Computed values

When trigonal ZnIr₂Se₄ (space group P3̄m1, #164) is calculated with HSE06, the computed Eg^dir is 0.72 eV. When Mg3Ti2O5 (space group R-3m) is calculated with HSE06, the computed Eg^dir is 2.28 eV. When SrSbS3 (space group Cc) is calculated with HSE06, the computed Eg^dir is 2.48 eV. When VBO4 (space group I-4) is calculated with HSE06, the computed Eg^dir is 4.55 eV.